DFT results

tin platinum selenide SnPtSe4 (#12) | PBE+D3(BJ) | volume 22.9 Å³/atom
nickel tin antimonide Ni3Sn2Sb2 (#12) | DFT (PBE) | volume 18.6 Å³/atom